Computed values

monoclinic Ge2H12B2N2 in P2_1/c, at p = 1 GPa | MS-PBEl | hole mass (harmonic mean over directions): 1.357 m_e